DFT results

Crystal, Space group, Case, Functional, Result
NiBiSe, P2_13, -, r2SCAN meta-GGA, density of states N(E) averaged over approximately EF ± 0.4 eV 0.480 states/eV per atom
TaGeTe4, Cmc21, -, r2SCAN+D3(BJ), density of states N(E) averaged over approximately EF ± 0.4 eV 0.375 states/eV per atom
Zr3PdNiCuAl3, P-6, "neutral Pd on the Al site (Pd_Al), 27-atom host supercell", HISS, density of states N(E) averaged over approximately EF ± 0.4 eV 0.504 states/eV per atom
YNi4In, F-43m, "neutral Ni vacancy, 24-atom cell", r2SCAN meta-GGA, density of states N(E) averaged over approximately EF ± 0.4 eV 0.778 states/eV per atom
FeCo7Ni2, P3m1, "substitutional Zn impurity at the Co site (Zn_Co) (site 3 of 7), with 3.57% zinc", r2SCAN meta-GGA, density of states N(E) averaged over approximately EF ± 0.4 eV 0.713 states/eV per atom; spin polarization ratio near the Fermi energy -64.75 %; total spin magnetic moment of the cell 63.9 Bohr magnetons; maximum site-projected spin moment 2.746 Bohr magnetons
BaSr3Pd, I4mm, "neutral Sr vacancy (9-fold site), 25-atom cell", HSE06 hybrid DFT, density of states N(E) averaged over approximately EF ± 0.4 eV 0.692 states/eV per atom
Pt5Cu2Ga, Pbam, -, BEEF-vdW, density of states N(E) averaged over approximately EF ± 0.4 eV 0.614 states/eV per atom
TiNiSb, F-43m, "Pb substituting for Sb, 1 in 8", r2SCAN+SOC, density of states N(E) averaged over approximately EF ± 0.4 eV 1.092 states/eV per atom
Ca6RhPt, P-31c, "neutral Pt vacancy, 32-atom cell", vdW-DF-cx, density of states N(E) averaged over approximately EF ± 0.4 eV 0.550 states/eV per atom
ScAgCuAl, F-43m, "neutral Ag on the Al site (Ag_Al), 32-atom host supercell", AM05, density of states N(E) averaged over approximately EF ± 0.4 eV 0.446 states/eV per atom
dinickel germanide, P6_3/mmc, "substitutional Pt impurity at the Ni site (Pt_Ni) (14-fold site), 1 out of 24", r2SCAN meta-GGA, density of states N(E) averaged over approximately EF ± 0.4 eV 0.547 states/eV per atom
MgAu6In, P-6m2, "neutral Au self-interstitial (Au_i), 24-atom host supercell", HSE06 hybrid DFT, density of states N(E) averaged over approximately EF ± 0.4 eV 0.242 states/eV per atom